Simulation summary

transition state 1 of the HfF₃-OHf(OH)₃ + HF₂⁻ reaction in water (Hf–O scission, cluster model of HfO₂), 3 further explicit waters, etchant at 1 mol/L, a path on which the metal first binds the new group; at this point: Hf-F forms and H transfer by ωB97M-V/SMD//B3LYP-D4 → Wiberg bond index of the Hf–O bond to the leaving group 0.51, IAO charge on the central Hf atom 1.90 e, net atomic charge of the leaving O from IAO population analysis -0.82 e, Hf-F WBO (bond being formed) 0.05
first transition state in the aqueous cleavage of the Hf-O bond of Hf(OH)3-OAl(OH)2(H2O) (a cluster model of doped or mixed HfO2) by H3PO4, 3 further explicit waters, etchant at 1 mol/L, a path on which the metal first binds the new group; at this point: Hf-O forms by ωB97M-V/SMD//B3LYP-D4 → Wiberg bond index of the Hf–O bond to the leaving group 0.46, IAO charge on the central Hf atom 1.79 e, net atomic charge of the leaving O from IAO population analysis -0.87 e, Hf-O WBO (bond being formed) 0.08